First-principles data

Within RPBE, a dangling bond on a Si atom bound to one other Si and two O atoms in the vicinity of the SiO2 interface on (110) Si0.75Ge0.25 pseudomorphic to Si (1.4 Å into the amorphous SiO2 from interface 1, total charge 0, reaction: Si• + NH3 → Si-NH2 + H) (remark: one path at one site in one model; the released atom ends up bonded, not free; an end point may not be fully relaxed; the path dips below its end; not checked against measurements) is found to have an energy of the final state relative to the neutral dangling bond alone and NH3 in the gas of 0.61 eV.